Calculated properties

At the DFT (r2SCAN) level, the V_Al–S complex in tetragonal AlTiN2 [I4_1/amd, no. 141] (S neighboring 2 N, after a single Ti hop from its own site to one normally held by Al) shows a shortest S-N distance of 1.68 Å and a distance of S from the nearest ideal Ti site (a vacated one) of 1.06 Å.